[DFT-HSE06] h-BN, N(B)-H(i) pair, at the measured lattice, charge -2, spin 1/2, about C1 symmetry, nucleus: B with 4 N at 1.48 to 1.51 Å, 1.5 Å from the atom with the most spin (remark: in a test radical the isotropic part was over 25% off the all-electron value): isotropic ¹¹B hyperfine coupling a = -12.8 MHz, axial ¹¹B hyperfine coupling b (A∥ = a + 2b) = 2.28 MHz